InGaZnO4 [P2/m], Ag on Ga's site, with its cations ordered, net spin 0 μB at charge 0 and 1 μB at charge -1; HSE06; offset ΔQ of the potential energy curve minima for charge states 0 and -1: 1.79 amu^½ Å; maximum atomic displacement between charge states 0 and -1: 0.15 Å
Si(111), with one H on each top Si atom, etch step (*Si)GeH3 + H(g) → *Si• + GeH4(g) (H• breaking the last Ge-Si back bond, from the Ge side), 1.15 nm² cell; r2SCAN+rVV10 (remark: its k-points omit Γ, so the gap may be too wide); highest occupied orbital energy of the initial slab on the absolute vacuum scale: -5.06 eV; energy of the lowest unoccupied state of the initial slab, referenced to vacuum: -3.62 eV; E_HOMO − E_vac of the slab (after the step, any gaseous product desorbed): -5.06 eV; lowest unoccupied energy level of the slab relative to vacuum after the reaction step and removal of any gaseous product: -3.95 eV
bare (0001)-oriented ruthenium surface, C atom (bonded to H, 2 C and Ru, and to Ru of the surface; one of 2 alike) of intact adsorbed (benzene)(1,3-cyclohexadiene)ruthenium, adsorbed at a surface density of 0.99 × 10¹⁴ per cm²; PBEsol ΔSCF on r2SCAN+rVV10 geometries (remark: not checked against measurements; partly dissociated, with a bond stretched by over 18%; at best metastable, as a reacted form is lower); core-level C 1s binding-energy shift (relative to C bonded to H, 2 C and Ru in gaseous Ru(C6H6)(chd), 1.41, 1.42 and 2.21 Å from its heavy neighbours, after adding the adsorbate-free surface's work function): -0.88 eV
α-quartz SiO2 [P3221], Au on Si's site, net spin 1 μB at charge 0 and 0 μB at charge -1; HISS; offset ΔQ of the potential energy curve minima for charge states 0 and -1: 3.23 amu^½ Å; maximum atomic displacement between charge states 0 and -1: 0.31 Å
vitreous Si4O5N2, reaction Si-N + NH3 → Si-NH2 + H-N of one molecule with one Si-N bond, at one 1.84 Å bond picked for a low transition state and for a low product, with the attacked Si bonded to 3 O and 1 N, and the leaving N to 3 Si at angles of 110° and 142° to the bond, in the product; r2SCAN+rVV10 (remark: a learned potential made the glass; the molecule falls apart with no barrier); distance between the attacked Si and the leaving N: 3.58 Å; Si···N separation of the attacked centre and the guest molecule's N: 1.70 Å; distance between the N of the molecule and the transferred H: 1.64 Å; separation between the departing nitrogen and the hydrogen being transferred: 1.05 Å
decomposition of adsorbed CHC(C)O to adsorbed CCO and adsorbed CH on Rh(211) with 16.9 preadsorbed O atoms per nm², supercell area of 1.07 nm²; harmonic transition-state theory on RPBE//rev-vdW-DF2 (remark: the surface itself rearranges; the layer rearranges into a higher form than its reference, and a lower one may exist; an adsorbed state may be short-lived; the layer has a lower arrangement that the search missed; may include a further rebuilding of the surface; the layer is metastable); lg(k_fwd/s⁻¹) at 200 °C: 3.5; lg(k_fwd/s⁻¹) at 300 °C: 5.4; lg(k_fwd/s⁻¹) at 400 °C: 6.7
monoclinic Ga2O3, silicon-for-gallium substitution complexed with a native oxygen interstitial, charge +1, on the Ga site with 4 O at 1.84 to 1.87 Å and the O site with 3 Ga at 1.84 to 1.94 Å, atom: Si with 4 O at 1.63 to 1.65 Å, part of the defect; r2SCAN; ground-state q_Bader(Si): 3.21 e
porous organosilicate glass (SiCOH) with two methyl groups to three Si (modelled as Si27C18O45H54), reaction Si-O + HCl → Si-Cl + H-O of one molecule with one Si-O bond, at one 1.61 Å bond picked as typical, with the attacked Si bonded to 4 O, and the leaving O to 2 Si at an angle of 149° to the bond; transition-state theory on r2SCAN+rVV10 (remark: not checked against measurements; the glass is a bond-switching model; rough, as the saddle's unstable mode wasn't resolved; no tunnelling or back reaction); log₁₀ A (pre-exponential factor A in s⁻¹, with zero-point correction, 900 °C): 11.1
interstitial Cu in amorphous Y2Si2O7, charge state -1, ground-state site in each structural model, averaged over models; r2SCAN (remark: a learned potential made the glass); Bader partial charge of copper: -0.05 e; total magnetic moment: 0 μB
W(110) with 3.5 Cl/nm² on the terrace, etch step *WCl3 + *Cl → WCl4(g) (the W is an adatom, and takes Cl from the terrace), 1.13 nm² supercell; rev-vdW-DF2//r2SCAN+rVV10 (remark: not checked against measurements; a higher saddle may lie on the way; the open-shell product is less sure); highest overall barrier between any state and a later state, with the desorption step counted: 5.89 eV
gaseous RuCl, name: ruthenium monochloride; r2SCAN-D4//ωB97X-D3(BJ) (remark: not checked against measurements; includes a large, rough spin-orbit shift); vertical IE: 8.16 eV; adiabatic ionization energy: 8.05 eV; adiabatic electron affinity (AEA): 1.51 eV
fcc Cu(111)/hcp Ti(0001)/fcc Cu(111) junction with 7 atomic layers of Ti, lowest layer named first, shared in-plane supercell holding 4:3:4 surface cells, peak strain 0.4%, angle between close-packed rows across the lower interface 30°, across the upper 30°, metal on the two sides in twinned orientations; PBEsol + Landauer transport (remark: the same calculation in r2SCAN missed its lab check on sharp joins of pure metals; an idealized interface); specific resistance: 6.23 fΩ m²; mean probability of electron backscattering at the interface: 87.4 %; Landauer conductance divided by cross-sectional area: 0.1402 ×10¹⁵ S/m²